Simulation summary

[PBE0-D3(BJ)//ωB97X-D3(BJ)] gas-phase dissociative ionization e⁻ + ZnMe(OH) → ZnMe + OH⁺ + 2 e⁻ (remark: not checked against measurements): thermodynamic threshold energy at 0 K = 17.16 eV
[r2SCAN+rVV10] Ag(111) surface carrying 4.6 adsorbed chlorine atoms per nm², with no termination before adsorption, removal of one surface atom as AgCl(g), 0.86 nm² supercell (remark: not checked against measurements; an upper bound): lowest removal energy found among the sites, with any ligands supplied by the surface = 3.74 eV
[TASK] near-interface N vacancy in SiO2/GaN(1-100), GaN side of interface 2, depth 4.4 Å, 4 Ga first neighbours (remark: one site in one model; the same calculation in HSE06 missed its lab check): U_eff = E(q+1) + E(q−1) − 2E(q) at q = +2 = -0.12 eV, U_eff = E(q+1) + E(q−1) − 2E(q) at q = +1 = 2.75 eV, U_eff = E(q+1) + E(q−1) − 2E(q) at q = 0 = 0.14 eV
[ωB97M-V//r2SCAN+rVV10] amorphous AlF3, reaction Al* + 3 F* + PMe3(g) → Al vacancy + AlF3(PMe3)(g) at a top Al atom (originally bonded to 5 F), 1.39 nm² cell (remark: not checked against measurements; one site of one small amorphous model): overall reaction energy, normalized per atom removed = 2.67 eV
[RPBE//r2SCAN+rVV10] In2O3(111) (bixbyite, Ia-3, fluorinated surface, 3.4 F/nm²), reaction In* + 3 F* + Al(CH3)3(g) → In vacancy + InF2(CH3)(g) + AlF(CH3)2(g) at a top In atom (originally bonded to 3 O and 3 F), 1.78 nm² supercell (remark: r2SCAN+rVV10 missed its lab check on which materials etch): overall reaction energy, normalized per atom removed = 2.21 eV
[LAK on r2SCAN geometries] reduced-density amorphous InGaZnO4 (ρ = 4.75 g cm⁻³), O atom (bonded to 1 In, 1 Ga and 1 Zn; 2.78 Å from the defect) at interstitial H (charge -1; as H on metal; nearest metals In at 1.8 Å, Ga at 2.8 Å, In at 3.1 Å, In at 3.1 Å and Zn at 3.2 Å) (remark: such values missed their lab check; a learned potential made the glass; usually not the lowest form at this charge): C_Q(¹⁷O) = 4.89 MHz
[r2SCAN] Pt vacancy on the Pt-terminated (101) surface of I4/mmm Pt2Si, lowest-energy termination, no surface reconstruction (remark: not checked against measurements; this ideal face wouldn't be stable in equilibrium): hTST prefactor for jumps across [010] = 82 THz, imaginary frequency of the transition state across [010] (absolute value) = 1.1 THz
[r2SCAN] amorphous In-Zn oxide (In:Zn = 5:1), O atom (bonded to 3 In; to 4 In without the defect; 1.68 Å from the defect) at interstitial H (charge +1; as a hydroxyl; nearest metals In at 2.5 Å, In at 2.6 Å, In at 2.7 Å, In at 2.9 Å and In at 3.0 Å) (remark: such values missed their lab check; a learned potential made the glass): C_Q(¹⁷O) = 2.75 MHz, quadrupolar asymmetry parameter ηQ = 0.81
[PBEsol] perovskite BaTiO3 with 5 Ba replaced by Ca in a supercell of 8 formula units, Pmm2 structure, single quasi-random cell, no applied stress, pseudo-cubic axes a, b, c from shortest to longest (remark: the same calculation in r2SCAN+rVV10 missed its lab check; the perovskite cell's tilts and polarity may come from its cation order; the cell is polar, so this may be a frozen ferroelectric's response): soft phonon frequency for polarization along a = 71 1/cm, wavenumber of the soft transverse optical phonon polarised along b = 64 1/cm, c-axis soft-mode frequency = 168 1/cm, soft-mode fraction of the ionic dielectric constant along a = 0.58, relative weight of the soft mode in the phonon part of the permittivity (E ∥ b) = 0.48, Δε_soft/ε_ion along c = 0.28
[ωB97M(2)//PBE0-D3(BJ)] the gas-phase reaction AlCl2(NSi2H6) → AlCl2 + NSi2H6, NSi2H6: disilylamido (remark: not checked against measurements): enthalpy of bond dissociation at 298 K = 471.9 kJ/mol
[r2SCAN+rVV10 + SOC] Re on Hf's site beside a vacancy of S in free-standing monolayer 1T-HfS2 (remark: such values missed their lab check): ε(-1/0) − Ev = 1.38 eV, Ec − ε(-1/0) = 0.19 eV, (0/-1) transition level referenced to vacuum = -5.26 eV
[harmonic transition-state theory on r2SCAN+rVV10//rev-vdW-DF2] Sc–ligand bond breaking in Sc(CH3CH(CH2)CH3)Br2* to produce ScBr2* + CH3CH(CH2)CH3* on the Al/Sc-terminated Al3Sc(111) slab (remark: the same calculation in rev-vdW-DF2 missed its lab check on barriers): log₁₀ of the forward rate constant kf (s⁻¹) at 200 °C = 8.2, log₁₀ of the forward rate constant kf (s⁻¹) at 300 °C = 8.9, log₁₀ of the forward rate constant kf (s⁻¹) at 400 °C = 9.4, base-10 logarithm of the per-site reverse rate constant in s⁻¹ at 300 °C and unit coverages = 10.6
[DD-r2SCAN] 4H-SiC [P63mc], Pd on Si's site, in its lowest form at each charge (remark: not checked against measurements): V_rel (q = 0) = 6.4 Å3, biaxial strain coefficient of the formation energy, (001) plane, tensile strain positive, charge state q = 0 = -136 meV/%, minimum ∂E_form/∂ε over orientations, uniaxial tension along [100] with lateral relaxation, charge state 0 = -66 meV/%, strain derivative of the defect formation energy for uniaxial stress along [100] (tensile strain positive), charge state 0, maximum over defect orientations = -32 meV/%
[HSE06 on r2SCAN geometries] In-Ga-Zn oxide (amorphous, 1:2:1 metal atomic ratio), In atom (bonded to 6 O; 3.46 Å from the defect) at interstitial H (charge +1; as a hydroxyl; nearest metals Zn at 2.5 Å, Zn at 2.5 Å, Zn at 2.5 Å, Ga at 3.2 Å and Ga at 3.2 Å) (remark: such values missed their lab check, which had only other elements; a learned potential made the glass): indium-115 quadrupolar coupling C_Q = -218 MHz
[ωB97X-D3(BJ)] transition state of the gas-phase ligand exchange MoH2Cp2 + BCl3 → MoHCp2Cl + BHCl2, on the singlet surface: r_Mo–H (breaking bond) = 2.31 angstrom, Mo–H Mayer BO (bond being broken) = 0.15, r_B–Cl (breaking bond) = 1.90 angstrom, B–Cl Mayer BO (bond being broken) = 0.91, length of the forming Mo–Cl bond = 3.05 angstrom, MBO of the forming Mo–Cl bond = 0.28
[RPBE-D3//r2SCAN+rVV10] HfCl4 adsorbed on a bare NiO(100) slab, non-dissociative adsorption, θ = 0.73 nm⁻² (remark: not checked against measurements; no Hubbard U): E_ads (negative for stable adsorption) = -2.30 eV
[r2SCAN+rVV10] free-standing 2H-WSe2 monolayer with an B interstitial inside the layer (remark: the same atoms are lower as another defect; not checked against measurements): binding energy of the free neutral atom to the sheet (positive if bound) = 3.27 eV
[transition-state theory on r2SCAN+rVV10] amorphous Al2O3 with 7.2 OH per nm², reaction [C4H12NSi]* + Mo(PhEt)2 → [C4H12NSi]Mo(PhEt)* + PhEt (Mo(PhEt)2 = bis(ethylbenzene)molybdenum) at a full inhibitor layer of bis(dimethylamino)dimethylsilane (bound by SiMe2(NMe2)2 + H* → SiC4H12N* + C2H7N; 1.8 per nm²), 1.11 nm² cell, gas at 10 Pa (remark: not checked against measurements; from a constrained structure, not a true saddle; one patch of a glass that a learned potential made; the slab has a lower form; with estimated vibrations): log10 of the reactive sticking coefficient at 250 °C = -21.8
[RPBE] single Cu adatom on Co(0001) with Ni in a quarter of its top layer (remark: not checked against measurements; the added element's arrangement is assumed): lowest hopping diffusion barrier = 0.072 eV
[HSE06 on r2SCAN+rVV10 geometries] polar orthorhombic (Pca21) ZrO2 with Ge on 6.25% of the cation sites, (111) film at +2% biaxial strain, one quasi-random Zr30Ge2O64 cell, uniform polarization reversal with oxygen crossing the cation planes, through Pbcm (remark: not checked against measurements; the polar phase is strongly distorted): ΔEsw (switching barrier) = 221.2 meV per formula unit
[PBEsol ΔSCF on HSE06 geometries] SiO2 on the (0001) and (000-1) surfaces of 4H-SiC, Si atom (bonded to 4 C at 1.88 to 1.89 Å; 6.4 Å into the 4H-SiC from the interface at the C face (000-1) of 4H-SiC) in a stack (remark: atoms' shifts narrowly missed their lab check; one small model of the interface; the frozen core made Si's shifts 12% too large in test molecules): EB − ⟨EB⟩ for Si 2p (average taken inside the 4H-SiC) = 0.02 eV, initial-state contribution to the Si 2p core-level shift relative to the mean line inside the 4H-SiC = 0.02 eV, screening contribution to the Si 2p binding energy shift relative to the average in the 4H-SiC interior = 0.00 eV
[rev-vdW-DF2] MoH2* + H* → MoH* + H2* on the Si-terminated (10-11) surface of hexagonal MoSi2 (remark: this method missed its lab check; the surface itself rearranges; an adsorbed atom has sunk below the surface; the saddle is only one stage's, and another may be higher; DFT didn't follow the whole path): ETS − EIS, with the reactants adsorbed separately as the initial state = 0.81 eV
[r2SCAN+rVV10//rev-vdW-DF2] surface reaction CH2C(CH)O_ads → CH2CO_ads + CH_ads over Ir(111) (remark: the same calculation in rev-vdW-DF2 missed its lab check): activation energy from the adsorbed reactant = 0.41 eV
[optB88-vdW//rev-vdW-DF2] bond-breaking step that turns adsorbed Al(C2H5)Cl2 into adsorbed Al(C2H5)Cl plus chlorine adatom on Al/Rh-terminated RhAl(110) (remark: this method puts whole depositions too far uphill): ΔrE for separately adsorbed species = -0.02 eV